Simulation summary

At the ωB97M-V/SMD//B3LYP-D4 level, the aqueous cleavage of the Si-C bond of Si(OH)3-CH3 (a cluster model of a low-k organosilicate) by OH⁻ with N(CH3)4⁺ (3 further explicit waters, etchant at 1 mol/L, its parts already together, associative path) (remark: this method missed its lab check; B3LYP-D4 and ωB97M-V disagree, so the saddle may be misplaced) shows a ΔE‡_elec(gas) contribution to ΔG‡ (25 °C) of 139.9 kJ mol⁻¹, a ΔΔG‡_solv (continuum model, 25 °C) of -13.7 kJ mol⁻¹, a ZPE correction to the activation free energy at 25 °C of -3.1 kJ mol⁻¹, a thermal enthalpy contribution to the Gibbs free energy of activation at 25 °C of -1.6 kJ mol⁻¹ and an entropy correction (-TΔS) to the Gibbs activation energy at 25 °C of 3.7 kJ mol⁻¹. At the ωB97M-V/SMD//B3LYP-D4 level, the aqueous cleavage of the B-N bond of B(OH)2-NHB(NH2)2 (a cluster model of boron nitride) by H3PO4 (3 additional explicit water molecules, 1 M etchant, associative mechanism) (remark: this method missed its lab check) shows a ΔE‡_elec(gas) contribution to ΔG‡ (25 °C) of -71.3 kJ mol⁻¹, a ΔΔG‡_solv (continuum model, 25 °C) of 29.4 kJ mol⁻¹, a ZPE correction to the activation free energy at 25 °C of 17.3 kJ mol⁻¹, a thermal enthalpy contribution to the Gibbs free energy of activation at 25 °C of -5.4 kJ mol⁻¹ and an entropy correction (-TΔS) to the Gibbs activation energy at 25 °C of 67.0 kJ mol⁻¹.